Simulation summary

- OH-terminated β-Ga2O3(010) with 5.8 terminal and 5.8 bridging hydroxyls per nm², O atom (in C4H10GaO; bonded to C and Ga, and to Ga of the surface; accepting an H bond from O) of the adsorbed product of the step O-GaEt2* + N2O → O-GaEt(OEt)* + N2 (earlier: GaEt3 binds at O-H and loses Et as C2H6), adsorption density 0.73 nm⁻²: HSE06 ΔSCF on r²SCAN+rVV10 geometries (remark: not checked against measurements; the product may have lower forms) O 1s core-electron binding energy shift (ΔCEBE) relative to O bound to N in an isolated N2O molecule -4.81 eV
- reaction Sc(Me-amd)Cp2* → Sc(CH3NC(CH3)NCH2)Cp2* + H* on Al/Sc-terminated Al3Sc(111) precovered with 2.0 Me-amd per nm², 2.03 nm² cell, Me-amd: N,N'-dimethylacetamidinate: harmonic transition-state theory on RPBE//rev-vdW-DF2 (remark: may be too fast, as any rise to the separated fragments isn't counted) log10 γ (reaction probability per gas-phase collision with the surface, no blocking by the layer, 300 °C) -21.7
- gaseous SnCl3(NMe2), name: trichloro(dimethylamido)tin: binary-encounter-Bethe (BEB) theory on G0W0 levels//ωB97X-D3(BJ) (remark: not checked against measurements) total electron-impact ionization cross section at 10 eV 0.0807 Å², total electron-impact ionization cross section at 12 eV 0.361 Å², total electron-impact ionization cross section at 15 eV 2.79 Å², total electron-impact ionization cross section at 20 eV 7.96 Å², total electron-impact ionization cross section at 30 eV 15.1 Å², total electron-impact ionization cross section at 50 eV 20.7 Å²
- α-cristobalite SiO2(101) with a single-silanol surface concentration of 4.9 × 10¹⁴ cm⁻², reaction Ta-O-H* + TiCl4 → Ta-O-TiCl3* + HCl (next cycle's ligand exchange; following O-H* + TaCl5 → O-TaCl4* + HCl and then O-TaCl4* + H2O → O-TaCl3(OH)* + HCl and then O-TaCl3(OH)* + H2O → O-TaCl2(OH)2* + HCl and then O-TaCl2(OH)2* + H2O → O-TaCl(OH)3* + HCl and then O-TaCl(OH)3* + H2O → O-Ta(OH)4* + HCl; the grafted Ta is bonded to one O and one OH of the surface), computational cell spanning 1.63 nm^2: transition-state theory on HSE06-D3(BJ)//r²SCAN+rVV10 (remark: r2SCAN+rVV10 missed its lab check on barriers) base-10 logarithm of the forward reaction rate constant (s⁻¹) from the adsorbed complex at 100 °C 1.2, base-10 logarithm of the forward reaction rate constant (s⁻¹) from the adsorbed complex at 200 °C 3.7, base-10 logarithm of the forward reaction rate constant (s⁻¹) from the adsorbed complex at 300 °C 5.4, base-10 logarithm of the forward reaction rate constant (s⁻¹) from the adsorbed complex at 400 °C 6.5